With HSE06 hybrid DFT, we obtain for Al4GaBP6 (space group No. 8) an average distance between Al and its 4 nearest neighbours of 2.348 Å. Calculations on InAl3Se10 (space group No. 1) with HSE06+D3 yield an average distance between Al and its 4 nearest neighbours of 2.426 Å. Calculations on Ga3Al5Cd6Pt2Sr4 (space group No. 42) with r2SCAN meta-GGA yield an average distance between Al and its 4 nearest neighbours of 2.668 Å. Calculations on GaAlIn3BP6 (space group Cm) with HSE06 hybrid DFT yield an average distance between Al and its 4 nearest neighbours of 2.330 Å and an average distance between In and its 4 nearest neighbours of 2.530 Å. Calculations on GaAl3TeSeS2 (space group No. 6) with DFT (PBEsol) yield an average distance between Al and its 4 nearest neighbours of 2.434 Å. With DFT (PBEsol), we obtain for In3AlGaP5 (space group Pm) an average distance between Al and its 4 nearest neighbours of 2.413 Å and an average distance between Ga and its 4 nearest neighbours of 2.414 Å. With HSE06 hybrid DFT, we obtain for InAlGa3P3As2 (space group Cm) an average distance between Al and its 4 nearest neighbours of 2.430 Å and an average distance between Ga and its 4 nearest neighbours of 2.413 Å. Calculations on In4AlBP4As2 (space group P1) with HSE06 hybrid DFT yield an average distance between Al and its 4 nearest neighbours of 2.413 Å. With DFT (PBEsol), we obtain for GaAlZnSe2S2 (space group No. 16) an average distance between Al and its 4 nearest neighbours of 2.344 Å. With r2SCAN meta-GGA, we obtain for LaPdAlGaGe (space group C2) an average distance between Al and its 4 nearest neighbours of 2.525 Å. With r2SCAN meta-GGA, we obtain for GaAl2Ir6Ca6 (space group No. 71) an average distance between Al and its 4 nearest neighbours of 2.517 Å.